First-principles data

Task: estimate the ωB97M-V//ωB97X-D3(BJ) result for gaseous SbOCl (name: chlorooxoantimony).
Answer: Sb 5p contribution to the orbital occupied by the extra electron at the optimized anion geometry 70 %, O 2p contribution to the orbital occupied by the extra electron at the optimized anion geometry 22 %, Cl 3p contribution to the orbital occupied by the extra electron at the optimized anion geometry 4 % and RMS orbital radius of the additional electron in the relaxed negative ion 1.9 Å

Q: What does ωB97M-V//ωB97X-D3(BJ) give for gaseous SbHCl2 (name: dichlorohydridoantimony)?
A: The Sb 5p contribution to the orbital occupied by the extra electron at the optimized anion geometry is 82 %, the Cl 3p contribution to the orbital occupied by the extra electron at the optimized anion geometry is 16 % and the RMS orbital radius of the additional electron in the relaxed negative ion is 1.9 Å.